| Crystal | Space group | Case | Theory | Remark | Result |
|---|---|---|---|---|---|
| Ti(0001) with adsorbed NH2 and no other surface species or termination layer | - | coverage 0.84 per nm², reacted: split into NH (on Ti) and H (on Ti), 1 N-H bond opened | RPBE | the same calculation in r2SCAN+rVV10 missed its lab check; the slab's magnetism is unchecked; other products may be lower | adsorption energy of the reacted state relative to the gas-phase molecule (negative if exothermic) -5.40 eV |
| cubic Au | No. 225 | freestanding 3.1-nm-thick (100)-oriented thin film, d = 15 ML, current parallel to [001], T = 300 K | PBEsol on rescaled r2SCAN geometries | not checked against measurements | ballistic conductance per unit width 32.8 G₀/nm; conductance per unit cross-section in the ballistic limit 0.830 ×10¹⁵ S/m²; (G_bal/A)/(G_bal/A)_bulk 0.940; bulk-normalized conductivity (CRTA, same τ as bulk) 0.912 |
| gas-phase dissociative ionization e⁻ + MoMeF2 → MoMeF + F⁺ + 2 e⁻ | - | - | B2GP-PLYP-D3(BJ)//ωB97X-D3(BJ) | not checked against measurements | thermochemical reaction threshold ΔE(0 K) 22.81 eV |
| the reaction Si(CH3)(N(CH3)2)* → SiN(CH3)2* + CH3* on Mo(110) | - | - | optB88-vdW//rev-vdW-DF2 | not checked against measurements | reaction energy at infinite separation of the adsorbed species -0.15 eV |
| gas-phase electron-impact dissociative ionization MoI + e⁻ → I⁺ + Mo + 2e⁻ | - | - | PBE0-D3(BJ)//ωB97X-D3(BJ) | not checked against measurements; includes a large, rough spin-orbit shift | thermochemical reaction threshold ΔE(0 K) 12.96 eV |
| the first intermediate in the aqueous oxidation of the Si-H bond of SiH2F-H by H2O2 | - | 3 further explicit waters, etchant at 1 mol/L, multistep oxidation; at this point: adduct | ωB97M-V/SMD//B3LYP-D4 | - | bond order (Wiberg) of the Si–H linkage to the departing fragment 0.91; intrinsic atomic orbital (IAO) charge on the Si center 1.07 e; q_IAO(leaving H) -0.19 e; new-bond Si–O Wiberg index 0.21 |
| SiH* + * → H* + Si* on Ir(211), with * a surface site | - | - | rev-vdW-DF2 | - | transition-state Si–H bond length for the bond being broken 1.59 Å; transition-state imaginary-mode wavenumber with immobile slab atoms, sign dropped 562 cm^-1; q_ads(TS), net Bader charge 0.80 e; ΔZPE‡ (forward) -0.06 eV |
| cubic Al3Sc | No. 221 | off-center Ir on the Sc site | RPBE + defect scattering theory | not checked against measurements | dρ_0/dc (c → 0) 29.6 μΩ cm per at.% |
| amorphous InGaZnO4 generated with a cooling rate of 3 K/ps | - | O atom (bonded to 1 In and 2 Ga; 3.29 Å from the defect) at an O vacancy holding one H (charge +1; as H on metal; the missing O was bonded to 2 In and 1 Ga; nearest metals Ga at 1.9 Å, In at 2.0 Å, In at 2.4 Å, Ga at 3.3 Å and Zn at 3.4 Å) | LAK on r2SCAN geometries | such values missed their lab check; a learned potential made the glass | ¹⁷O quadrupolar coupling constant C_Q 5.63 MHz |
| hydroxylated (-111) surface of monoclinic ZrO2 with 4.5 bridging OH groups per nm² | - | surface Zr atom (bonded to 6 O, and to O of the adsorbate; 1.6 Å below the adsorbate-free surface's top heavy atom) beside the adsorbed product of the step O-Hf(C5H5)(NMe2)2* + H2O → O-Hf(C5H5)(NMe2)(OH)* + HNMe2 (earlier: HfCp(NMe2)3 binds at O-H and loses NMe2 as HNMe2), adsorbate coverage of 0.75 per nm² | r2SCAN+rVV10 | the product may have lower forms | length of the shortest zirconium–oxygen bond 2.04 Å; longest Zr–O bond 2.28 Å; length of the Zr-O bond to the adsorbed species 2.28 Å |
| Si–Si bond scission by OH⁻ in water for the silicon model cluster Si(SiH3)(OH)F–SiH3 | - | 1 M etchant, 3 more waters treated explicitly, associative channel | PBE0-D3(BJ)/SMD//B3LYP-D4 | this method missed its lab check; the change with temperature is unreliable | log10 of the pseudo-first-order Eyring rate constant per bond in s⁻¹ at 80 °C and 1 mol/L etchant 6.2 |
| α-quartz SiO2(0001) with 9.7 geminal silanols per nm² | - | C atom (in C12H31N4W; bonded to 3 H and N; C-N 1.45 Å; one of 2 alike) of reacted W(NtBu)2(NMe2)2 (turned into C12H31N4W (with H from the slab, on O)), coverage 0.70 per nm² | HSE06 ΔSCF on r2SCAN+rVV10 geometries | not checked against measurements; other products may be lower | core-level C 1s binding-energy shift (relative to C bonded to 3 H and N in gaseous W(NtBu)2(NMe2)2) -0.31 eV |